trigonal Au2Co7Sn3 (space group P3m1, No. 156) was studied in PET-OMat-S (machine-learned potential), where its ΔHf equals 0.13 eV atom⁻¹.
trigonal LiPbCrF6 (space group P-31c, No. 163) was studied in PBE+U, where its ΔHf equals -3.00 eV atom⁻¹.